Simulation summary

vdW-DF2 predicts that O adatom on clean Co(0001) (θ = 1.19 nm⁻²) has a closest bonding distance of adsorbate O to surface Co of 1.89 angstrom.